First-principles data

## MnTi2SnO6 in R3, +1% biaxial strain in the (0001) plane
GGA-PBEsol results
total magnetic moment per atom: 0.5 μB per atom

## Ge2O6TiZr in P4/mmm, No. 123
GGA-PBE results
remark: without LO-TO splitting
highest-frequency Γ mode without LO–TO splitting: 780 cm^-1

## Cd5O6Zn in P-3m1, No. 164
r2SCAN+D4 results
remark: doubtful: it includes the strain energy of another functional's geometry
formation enthalpy: -1.3 eV atom⁻¹

## ZrRuN2 in R-3m, +1.2% shear strain between [0001] and [1-100]
r²SCAN results
remark: without LO-TO splitting
highest-frequency Γ mode without LO–TO splitting: 605 cm^-1

## Hf3N4Zr in Cmmm, No. 65, -1% biaxial strain in the (001) plane
SevenNet-0 (machine-learned potential) results
total energy per atom referenced to zero strain: 2.778 meV atom⁻¹
direction-averaged in-plane stress σip (positive for tension): -3.786 GPa

## Ni2O8Pb3 in C2, No. 5
PBE+U results
lattice parameter a: 9.086 Å
b-axis lattice constant: 6.746 Å
c lattice constant: 5.634 Å
conventional unit-cell parameter β: 98.20 deg

## NbO8TaV2 in Immm, No. 71, -0.8% uniaxial strain along [001]
GGA-PBE results
mean density of states in a window of roughly ±0.4 eV centred on EF: 0.519 states/eV per atom
spin polarization ratio near the Fermi energy: 88.04 %
max. atomic spin moment ms: 1.675 μ_B
total energy per atom referenced to zero strain: 0.928 meV atom⁻¹
stress along the uniaxial loading direction (positive for tension): -2.544 GPa

## AsBr5Mg4 in P-62m, No. 189
SevenNet-l3i5 (machine-learned potential) results
mean atomic volume: 30 Å3/atom

## europium digermanide (EuGe2) in P6/mmm, No. 191, +3% biaxial strain in the (0001) plane
LDA results
mean atomic volume: 22 Å3/atom

## Ca5CdO6 in Cm, No. 8, +0.75% uniaxial strain along [100]
PBE0+D4 results
calculated minimum direct band gap: 4.644 eV

## cubic strontium nickel tungstate, -2.4% biaxial strain in the (111) plane
GGA-PBEsol results
remark: doubtful
directional harmonic mean hole mass ⟨1/mh*⟩⁻¹: 0.689 m_e

## SrCd2Si2 in P-3m1
MACE-MPA-0 (machine-learned potential) results
formation enthalpy: 0.0 eV atom⁻¹